LaCu2Al in P63/mmc was studied in HSE06, where its minimum optical phonon frequency ω_min at the Γ point (imaginary modes negative) equals 31.84 cm⁻¹.

Within r2SCAN, wurtzite-stannite Cu₂CdSiS₄ (at 5 GPa) is found to have a minimum optical phonon frequency ω_min at the Γ point (imaginary modes negative) of 45.43 cm⁻¹, a mean high-frequency relative permittivity of 6.796 and a directionally averaged long-wavelength refractive index of 2.607.

Zr₂S in P6₃/mmc (-0.75% uniaxial strain along [0001]) was studied in HSEsol, where its minimum optical phonon frequency ω_min at the Γ point (imaginary modes negative) equals 89.22 cm⁻¹.

YAgCuIn in F-43m was studied in PET-MAD-S 1.6 (machine-learned potential), where its minimum optical phonon frequency ω_min at the Γ point (imaginary modes negative) equals 94.86 cm⁻¹.

Within MACE-MPA-0 (machine-learned potential), TiVN in P3m1 is found to have a minimum optical phonon frequency ω_min at the Γ point (imaginary modes negative) of 118.2 cm⁻¹.

Within PBEsol, dicalcium stannate in Pbam (-3% biaxial strain in the (001) plane) is found to have a minimum optical phonon frequency ω_min at the Γ point (imaginary modes negative) of 109.9 cm⁻¹.

Li2CrOF5 in Cm (on the lattice of Li2MoOF5) was studied in PET-OMat-S (machine-learned potential), where its minimum optical phonon frequency ω_min at the Γ point (imaginary modes negative) equals 128.6 cm⁻¹.

ordered In₀.₈Ga₀.₂P₀.₆As₀.₄ in R3m (+3% uniaxial strain along [11-20]) was studied in r2SCAN, where its minimum optical phonon frequency ω_min at the Γ point (imaginary modes negative) equals 34.76 cm⁻¹.